Calculated properties

Formula & Space group & Theory & Modulus of rigidity (Hill average) [GPa] & Young's modulus (Voigt–Reuss–Hill average) [GPa] & Poisson's ratio ν_H in the Hill approximation & Hardness (Vickers, empirical estimate) [GPa] & Longitudinal sound velocity v_l (polycrystalline) [km s⁻¹] & Polycrystalline transverse sound velocity [km s⁻¹] \\
\hline
Sn8SiC & #44 & PET-OMAD-S (machine-learned potential) & 16.64 & 45.21 & 0.358 & 2.513 & 3.624 & 1.703 \\